DFT results

| Crystal | Space group | Case | Theory | Directionally averaged lattice thermal conductivity κ$_L$ at 600 K from the r2SCAN phonon BTE [W/mK] | κ$_{lat}$ along the lowest-conductivity axis (T = 600 K, BTE, r²SCAN) [W/mK] | Ratio of maximum to minimum directional lattice thermal conductivity at 600 K from the Boltzmann transport equation with the r2SCAN functional | Mean relative spectral width of the phonon modes at 600 K from Boltzmann transport theory at the r²SCAN level [%] | Coherence fraction κ$_C$/(κ$_P$ + κ$_C$) at 600 K from r2SCAN BTE calculations [%] |
|---|---|---|---|---|---|---|---|---|
| SrNb$_8$O$_{14}$ | Pbam | temperature: 600 | Boltzmann equation in r²SCAN | 2.08 | 1.73 | 1.59 | 3.90 | 35.28 |
| Sc3InS6 | C2 | temperature: 600 | Boltzmann equation in r²SCAN | 1.20 | 0.99 | 1.45 | 5.13 | 34.55 |